First-principles data

Sn$_{5}$SiGe$_{6}$ (space group P3m1, #156) | DFT-PBEsol | lattice parameter a 4.224 Å | c-axis lattice parameter 21.17 Å